Computed values

compound & space group & case & functional & result \\
\hline
Nb₄Co & Ibam & - & MACE-MPA-0 (machine-learned potential) & E_f 0.04 eV atom⁻¹ \\
Nb₂SSeTe₂ & P3m1 & P3m1-type order, 8% pairs of dissimilar atoms & DFT-r2SCAN & density of states within about 0.4 eV of the Fermi energy 0.674 states/eV per atom \\
AgHg₂InS₄ & Cm & - & DFT-HSE06 & calculated smallest direct gap 0.700 eV; median of the optical transition energies 5.234 eV \\
TiSn3Se8 & - & sheet, +1.5% uniaxial strain in its plane, at right angles to a shortest lattice vector, other dimensions held & r²SCAN+D3(BJ) & conduction band minimum below the vacuum level 5.91 eV \\